At the r2SCAN+rVV10 level, a cluster of 3 magnesium atoms on hydroxylated monoclinic HfO₂(1̄11) with 2.3 terminal OH per nm² and 2.3 bridging OH per nm² (most favorable adsorption geometry found, cluster unreacted with the surface) (remark: this method missed its lab check; may include a change of the surface itself) shows a ΔE for detaching one adatom to infinite separation on the surface of 0.25 eV.
At the r2SCAN+rVV10 level, a 4-atom manganese cluster on the bare (0001) face of β-Si₃N₄ (most favorable adsorption geometry found, cluster unreacted with the surface) (remark: this method missed its lab check; an atom lies within the surface; its magnetic state differs between methods; the surface is metastable, as it has a lower form; the flat form isn't level) shows a ΔE for detaching one adatom to infinite separation on the surface of -0.86 eV.
At the r2SCAN+rVV10 level, Zn_4/θ-TaN(0001) with 1 ML NH occupying the next N sites (most favorable adsorption geometry found, cluster unreacted with the surface) (remark: this method missed its lab check; includes a change of depth between the clusters; a larger cell may hold a lower, longer shape; the program warned about an electronic state; the slab's magnetism may be an artefact; an idealized termination) shows a ΔE for detaching one adatom to infinite separation on the surface of 1.07 eV and an energy to split into supported clusters of 2 and 2 atoms of 1.41 eV.
At the RPBE level, 5-atom Zn cluster on the Ir(111) surface (most favorable adsorption geometry found, cluster unreacted with the surface) (remark: the same calculation in r2SCAN+rVV10 missed its lab check; a larger cell may hold a lower, longer shape) shows a ΔE for detaching one adatom to infinite separation on the surface of 0.18 eV.